Calculated properties

Within r2SCAN+U, the bismuth manganese iridium oxide BiMnIrO6 (space group P42nm) (absolute temperature 600 K) (remark: metallic, and in good metals electrons carry most of the heat; the lattice part leaves out scattering by electrons, so may be too high) is found to have a lattice thermal conductivity (a) of 2.1 W/(m K), a lattice thermal conductivity (b) of 2.1 W/(m K) and a lattice thermal conductivity (c) of 1.8 W/(m K).